Relaxed structures from a DFT study of Rh on Hf's site in HfO2 (P21/c)

They can include metastable forms, forms that only their symmetry keeps from distorting, and reference structures, such as a clean host or a free molecule. Many lattices were held, and may come from another functional. Learned potentials proposed many of the starting structures, and made any amorphous part.

A supercell with the defect (47 Hf, 96 O and 1 Rh atoms, charge -2, net moment 3 μB), relaxed in HSE06:
144
Lattice="-4.2489 10.3633 -5.2169 4.2489 10.3633 5.2169 11.0918 -5.1816 -5.2374" pbc="T T T"
Hf 7.739 5.4 -8.928
O 6.188 6.522 -7.957
O 6.656 3.848 -7.729
O 6.659 9.032 -7.725
O 8.476 0.858 -7.042
O 8.477 6.041 -7.032
O 3.429 6.093 -7.046
O 8.48 11.225 -7.035
Hf 5.088 4.969 -6.761
Hf 5.076 10.146 -6.761
Hf 7.296 2.363 -6.309
Hf 2.184 7.558 -6.321
Hf 7.306 7.559 -6.314
O 9.065 -1.751 -6.059
O 9.034 8.629 -6.056
O 9.022 3.447 -6.047
O 3.906 3.48 -6.027
O -1.214 8.638 -6.01
O 3.923 8.647 -6.021
O 10.859 6.437 -5.36
O 10.851 11.617 -5.354
O 10.862 -3.93 -5.347
O 5.707 1.28 -5.341
O 10.845 1.252 -5.349
O 0.612 6.447 -5.302
O 5.749 6.436 -5.342
O 0.626 11.62 -5.342
O 5.745 11.601 -5.341
O 6.224 3.928 -5.115
O 1.093 9.095 -5.086
O 6.231 9.097 -5.115
O 8.038 1.71 -4.437
O 2.94 6.897 -4.427
O 8.051 6.909 -4.429
O -2.186 12.1 -4.398
O 2.934 12.069 -4.431
O 8.052 12.087 -4.433
Hf 9.766 -2.371 -4.156
Hf 9.749 2.796 -4.153
Hf 9.773 7.994 -4.159
Hf 9.764 13.177 -4.151
Hf 4.65 2.813 -4.144
Hf -0.464 7.987 -4.133
Hf 4.656 7.99 -4.142
Hf -0.456 13.168 -4.146
Hf 4.653 13.167 -4.137
Hf 6.839 0.175 -3.715
Hf 11.987 0.219 -3.706
Hf 1.756 5.407 -3.696
Hf 6.877 5.402 -3.699
Hf 11.987 5.401 -3.705
Hf 1.752 10.574 -3.707
Hf 6.88 10.576 -3.701
Hf 11.982 10.576 -3.716
Hf 6.862 15.786 -3.702
O 8.617 9.525 -3.47
O 8.609 -0.86 -3.433
O 3.477 4.327 -3.418
O 8.592 4.305 -3.44
O -1.636 9.501 -3.409
O 3.463 9.48 -3.416
O 3.478 14.663 -3.41
O 8.593 14.674 -3.424
O 10.419 6.516 -2.76
O 10.427 1.34 -2.737
O 5.31 1.356 -2.733
O 0.186 6.52 -2.713
O 5.316 6.518 -2.732
O 0.189 11.685 -2.733
O 5.298 11.686 -2.737
O 10.433 11.708 -2.742
O 10.907 9.017 -2.561
O 5.366 16.794 -2.625
O 10.9 3.844 -2.508
O 0.674 3.852 -2.501
O 5.788 3.856 -2.506
O 0.665 9.026 -2.486
O 5.772 9.037 -2.516
O 0.654 14.185 -2.501
O 5.791 14.184 -2.504
O 5.877 -1.264 -2.427
O 2.481 0.89 -1.775
O 7.64 0.894 -1.829
O 7.629 6.039 -1.826
O 2.49 6.056 -1.811
O 12.736 6.051 -1.838
O 2.498 11.229 -1.819
O 7.622 11.258 -1.833
O 2.486 16.395 -1.795
Hf 4.208 -0.239 -1.567
Hf -0.898 4.959 -1.529
Hf 4.22 4.975 -1.531
Hf 9.344 4.953 -1.533
Hf -0.896 10.144 -1.522
Hf 4.224 10.143 -1.535
Hf 9.345 10.131 -1.535
Hf -0.888 15.326 -1.534
Hf 4.236 15.347 -1.538
Hf 1.32 2.382 -1.082
Hf 6.442 2.365 -1.102
Hf 11.552 2.374 -1.089
Hf 1.32 7.557 -1.077
Hf 6.481 7.558 -1.065
Hf 11.536 7.563 -1.086
Hf 1.336 12.735 -1.093
Hf 6.443 12.737 -1.096
Hf 1.33 17.915 -1.089
O 8.133 8.684 -0.934
O 3.042 3.469 -0.806
O 8.158 3.46 -0.807
O 13.274 3.46 -0.824
O 3.027 8.652 -0.803
O 3.048 13.809 -0.812
O 10.095 6.33 -0.174
O 4.799 6.437 -0.132
O 4.869 11.63 -0.136
O 10.621 9.183 -0.016
O 0.25 3.935 0.119
O 5.355 3.925 0.1
O 10.471 3.875 0.118
O 0.226 9.106 0.119
O 5.337 9.118 0.103
O 0.248 14.292 0.095
O 5.349 14.305 0.104
O 0.237 19.471 0.116
O 2.054 6.914 0.809
O 7.078 6.87 0.766
O 12.325 6.905 0.786
O 2.069 12.083 0.798
O 7.159 12.13 0.802
O 2.058 17.272 0.807
Hf 3.797 7.984 1.071
Rh 8.949 7.976 1.058
Hf 3.791 13.169 1.068
Hf 6.011 5.404 1.511
Hf 6.032 10.577 1.534
O 2.618 4.322 1.795
O 2.61 9.491 1.802
O 7.704 9.598 1.836
O 2.619 14.682 1.792
O 4.434 6.513 2.495
O 4.429 11.708 2.497
O 4.911 9.024 2.721
Hf 3.352 10.153 3.682
